crystal	symmetry	functional	remark	heat of formation [eV/atom]
ordered CsPbCl1.5Br1.5	P-4m2	PET-OMAD-S (machine-learned potential)	-	-1.5
SnGeSe2	Pmn21	DFT-PBE	doubtful: it includes the strain energy of another functional's geometry	-0.3